Simulation summary

RbOH·2H2O (P4mm), compare: elements / DFT (LDA) / volume in LDA 8.85 Å³ per atom / formation energy in LDA -1.428 eV per atom; vs measured: RbOH(H2O)2 (phase not stated): formation enthalpy -250.8 kcal/mol (298 K)